Simulation summary

| compound | space group | system | theory | distance from the Be atom to its nearest neighbour, As (charge -1) [Å] | displacement of the Be atom from the lattice site (charge -1) [Å] |
|---|---|---|---|---|---|
| InAl3As4 | P-43m | Be on In's site, an ordered alloy | r²SCAN | 2.31 | 0.00 |